First-principles data

We ran LDA (VWN)+SOC on Cu₂LaP₂ (space group P-3m1) and found that its computed band gap is 0.00 eV.
We ran LC-ωPBE on ordered Ba₀.₅Sr₀.₅As (space group P-6m2) and found that its computed band gap is 5.07 eV.
We ran BEEF-vdW on Zn₃Hg₂Se₄Te (space group R3m) (external pressure of 4 GPa) and found that its computed band gap is 0.00 eV.
When BeMgO₂ (space group Cm) is calculated with HSE, the computed band gap is 6.18 eV.
When Al₄Ag (space group R-3m) (uniaxially strained by +2% along [11-20], zero transverse strain) is calculated with HSE, the computed band gap is 0.00 eV.
We ran HSE06+D3(BJ) on 1T-HfS2 (space group P-3m1) (+3% uniaxial strain along [1-100], other dimensions held) and found that its computed band gap is 1.90 eV. Measurements on HfS2 (P-3m1) find a band gap of 1.96 eV (n-type).
We ran r²SCAN+SOC on Cu₃AuCa₂ (space group Cm) and found that its computed band gap is 0.00 eV.
We ran HSE on PtIr₂Ti₃ (space group P4/mmm) (under biaxial strain of -2.4% in the (001) plane) and found that its computed band gap is 0.00 eV.